Computed values

compound, symmetry, case, functional, electron work function [eV]
alpha′-FeCo(110) slab, -, -, RPBE, 4.7
Zr3IrN(110) slab, No. 63, -, r2SCAN, 3.3
Sc3Mn4Ge4(121) slab, No. 71, -, r2SCAN, 4.1
Fe2NiB, Pnma, (011) surface, r2SCAN, 4.7